Calculated properties

GGA-PBEsol predicts that alpha-AlF3 (R-3c) (-3% biaxial strain in the (0001) plane) has a length of lattice vector a of 4.797 Å, a lattice parameter c of 12.65 Å, a D_calc of 3.318 g/cm³, a mean nearest-neighbour distance of 1.806 Å, a minimum distance from Al to its nearest neighbors of 1.806 Å and a distance from aluminum to the furthest atom in its first coordination sphere of 1.806 Å. Experiment gives unstrained AlF3 (R-3c) a density of 3.197 g/cm³ (293 K). Experiment gives unstrained AlF3 (hexagonal, R-3c) a = 4.92 Å. GGA-PBE predicts that rock-salt MgS (Fm-3m) (+3% uniaxial strain along [110]) has a theoretical VBM–CBM gap of 2.4 eV.